First-principles data

- Al(111) (clean surface), surface Al atom (bonded to 9 Al, and to Ta of the adsorbate; 0.1 Å below the adsorbate-free surface's top heavy atom; one of 2 alike) beside the adsorbed product of the step TaCl5 → TaCl4* + Cl*, adsorption density 0.91 nm⁻²: RPBE ΔSCF on r2SCAN+rVV10 geometries (remark: its lab check passed, but had no case like this; the product may have lower forms) Al 2p3/2 core-level binding energy relative to E_F (calibrated against one experimental peak) 72.44 eV, aluminum 2p3/2 core-electron binding energy shift (ΔCEBE) from the same level in the substrate -0.21 eV
- wurtzite ZnO [P63mc], Ag on Zn's site next to Li on Zn's site, in its lowest form at each charge: HSE06 (remark: not checked against measurements) (0/-1) acceptor level above the valence band 0.70 eV, shift per unit pressure of the (0/-1) defect level measured from the valence band edge, E_T − E_V -8 meV/GPa, pressure dependence of the (0/-1) level depth below E_C, d(E_C − E_T)/dP 24 meV/GPa
- C₂H₄ adsorbed on η2-CuAl(001) terminated by Al and Cu (axes b < c < a): optB88-vdW//rev-vdW-DF2 (remark: the same calculation in rev-vdW-DF2 missed its lab check) ΔE_ads (negative for stable adsorption) -1.48 eV, formation energy ΔE_f with respect to gaseous CH₄ and H₂ 0.84 eV
- H interstitial in the interfacial region of Al₂O₃ on In-terminated (001) InAs, 4.5 Å into the amorphous Al2O3 from interface 2, the lower cation-terminated (001) face of InAs against Al2O3, bonded to 1 O at charge +1, bonded to 2 Al at charge -1: HSE06 (remark: one site in one model; shallow levels aren't counted; includes a wider rearrangement of the stack) stable charge from the valence band maximum to the conduction band minimum of InAs 1 e
- hydroxylated monoclinic HfO₂(1̄11) surface (2.3 terminal OH/nm², 2.3 bridging OH/nm²), O atom (in MoO2; bonded to Mo) of the adsorbed product of the step O-H* + O-MoO2Cl* → (O)2MoO2* + HCl (earlier: MoO2Cl2 binds at O-H and loses Cl as HCl), adsorption density 0.76 nm⁻²: r2SCAN on r2SCAN+rVV10 geometries (remark: the product may have lower forms) ground-state q_Bader(O) -0.81 e, final-state Bader charge of O, including the core-hole charge -0.51 e, number of electrons gained by the adsorbate on core-hole formation from Bader analysis, which overestimates the charge transfer 0.50
- OsSi [Pm-3m], free-standing 3.09 nm thick (100) film, 21 atomic layers, both faces Si-terminated, 300 K, current along [011]: r2SCAN (remark: not checked against measurements; magnetic here, unlike the bulk, perhaps spuriously; functionals differ widely on its moments; another spin state competes) G_ball/W (ΔE_F = -0.2 eV) 18.5 G₀/nm, G_ball/W (ΔE_F = -0.1 eV) 18.2 G₀/nm, G_ball/W (ΔE_F = +0.1 eV) 16.4 G₀/nm, G_ball/W (ΔE_F = +0.2 eV) 16.3 G₀/nm
- R3m-phase InGaZnO₄ doped on the Zn site at Sc/(Sc + Zn) = 11.1 at.% (1.4×10²¹ Sc atoms/cm³), layered Ga/Zn ordering, periodically repeated neutral impurities, r2SCAN lattice of the pure host crystal, spin-orbit coupling not included: TASK on r2SCAN geometries (remark: the same calculation in HSE06 missed its lab check) computed carrier-induced bandgap shift at matched electron density (undoped host, uniform neutralising background) -0.034 eV, upward shift of the absorption onset energy (pristine host, same electron density, uniform neutralising background) 1.243 eV, optical effective mass m*_opt of the dopant-free host with as many extra electrons and a uniform neutralizing background 0.473 m0, unscreened free-carrier plasma energy of the undoped crystal with as many electrons and a uniform neutralising background 1.99 eV
- 4H-SiC (P63mc) with Se on 2.78% of the C sites (1.3×10²¹ cm⁻³), periodic array of neutral dopants, site beside 4 Si (hexagonal), at the undoped r2SCAN lattice, site symmetry m, no spin-orbit coupling: TASK on r2SCAN geometries (remark: not checked against measurements; another form is close in energy, and other methods may prefer it; one dopant per cell can't show mixed charge states) number of free charge carriers in the host bands per impurity atom 0.00